Simulation summary

Calculations on Sc2AlB2 (P-6m2, No. 187) with r2SCAN yield a density ρ of 3.21 g/cc, a decomposition energy (negative if stable) of 108 meV/atom, a cohesive energy (E_coh) of 5.42 eV per atom and a DOS at the Fermi level of 0.68 per eV per atom.